Simulation summary

DFT (LDA) run on Y2ScIn2 (100) surface [#127], 15.6 Å thin film (remark: doubtful: it includes the strain energy of another functional's geometry) finished: surface energy γ = 1.46 J/m²
DFT-r2SCAN run on ZrPbO4 (100) surface [#109], 10.4 Å thin film finished: surface energy γ = 1.04 J/m²
MACE-MPA-0 (machine-learned potential) run on Mg2HfO4 [C2/m], (010) surface, 8.2 Å film finished: surface energy γ = 1.33 J/m²
PET-MAD-S 1.6 (machine-learned potential) run on Ca3PtGa3Sn2 (10-10) surface [#189], 6.2 Å thin film finished: surface energy γ = 0.83 J/m²
PET-MAD-S 1.6 (machine-learned potential) run on ScZr2Zn6 (10-10) surface [#191], 6.4 Å thin film finished: surface energy γ = 1.77 J/m²
PET-OMat-S (machine-learned potential) run on Pb3ZnSTe3 (110) surface [#38], 10.3 Å thin film finished: surface energy γ = 0.29 J/m²
HISS+SOC run on Ca4SnP (101) surface [#123], 8.2 Å thin film (remark: doubtful: it includes the strain energy of another functional's geometry) finished: surface energy γ = 0.49 J/m²
DFT (LDA) run on MgZn2Al2 (100) surface [#139], 5.8 Å thin film (remark: doubtful: it includes the strain energy of another functional's geometry) finished: surface energy γ = 1.16 J/m²